When Cs2AgIrCl6 (space group #225) is calculated with DFT-PBEsol (remark: without LO-TO splitting), the ω_max(Γ) is 325 cm⁻¹.